First-principles data

- hexagonal lanthanum oxysulphide, free holes: r²SCAN + spin-orbit coupling highest power factor over relaxation time (300 K) 10 ×10¹⁰ W/(m K² s), highest power factor over relaxation time (600 K) 25 ×10¹⁰ W/(m K² s), highest power factor over relaxation time (900 K) 40 ×10¹⁰ W/(m K² s)